DFT results

r2SCAN+rVV10 run on Bi5S7 (bismuth sulfide) (#12) finished: shear modulus = 15 GPa, Young's modulus = 40 GPa
r2SCAN+rVV10 run on Cu2GaTe3 (copper gallium telluride) (#9) finished: shear modulus = 20 GPa, Young's modulus = 53 GPa
r2SCAN+rVV10 run on HgCdS2 (mercury cadmium sulfide) (#122) finished: shear modulus = 15 GPa, Young's modulus = 41 GPa
DFT (r2SCAN) run on Y2ReAl3 intermetallic (#166) finished: shear modulus = 68 GPa, Young's modulus = 169 GPa
r2SCAN+rVV10 run on Rh2CuZn3 (Cmmm) finished: shear modulus = 76 GPa, Young's modulus = 199 GPa
r2SCAN+rVV10 run on Y4CdS2 (yttrium cadmium sulfide) (#63) finished: shear modulus = 36 GPa, Young's modulus = 94 GPa
DFT (r2SCAN) run on Y5Au2Si2 (yttrium gold silicide) (#64) finished: shear modulus = 20 GPa, Young's modulus = 55 GPa
r2SCAN+rVV10 run on AgGa2 intermetallic (#123) finished: shear modulus = 27 GPa, Young's modulus = 72 GPa